Calculated properties

## intermetallic Be5Zn (F-43m, #216)
MACE-MPA-0 (machine-learned potential) results
mean atomic volume: 9 Å³ per atom